Calculated properties

At the HSE06 hybrid DFT level, Sb on Si's site in α-quartz SiO2 (P3221) (charge 0, spin 1/2, about C1 symmetry, nucleus: O with 1 Si at 1.63 Å and 1 Sb at 1.99 Å, 1.99 Å from the atom with the most spin) shows an isotropic hyperfine parameter a for ¹⁷O of -91.6 MHz, an A_dip(¹⁷O) (A∥ = A_iso + 2A_dip) of -43.1 MHz, a site spin magnetisation (Voronoi-cell integration) of 0.244 electrons, an integrated s spin density inside the atomic PAW sphere of 0.012 electrons and a p-orbital spin population in the atom's PAW sphere of 0.211 electrons. At the HSE06 hybrid DFT level, N on O's site in monoclinic HfO2 (P21/c) (charge 0, spin 1/2, on the O site with 3 Hf at a mean 2.08 Å, about C1 symmetry, nucleus: O with 3 Hf at 2.05 to 2.13 Å, 2.79 Å from the atom with the most spin) (remark: this charge is never the stable one) shows an isotropic hyperfine parameter a for ¹⁷O of -6.73 MHz, an A_dip(¹⁷O) (A∥ = A_iso + 2A_dip) of -4.44 MHz, a ¹⁷O C_Q of -0.61 MHz, an asymmetry parameter η of 0.89, a site spin magnetisation (Voronoi-cell integration) of 0.026 electrons and an integrated s spin density inside the atomic PAW sphere of 0.001 electrons.